Simulation summary

low-density amorphous structure of InGaZnO4 at 5.24 grams per cubic centimetre, O atom (bonded to 1 In and 2 Ga at 1.86 to 2.23 Å), quenched structure 3, no defects by r2SCAN with semicore states (remark: such values missed their lab check; a learned potential made the glass) => electric quadrupole coupling constant C_Q of the O-17 nucleus 5.75 MHz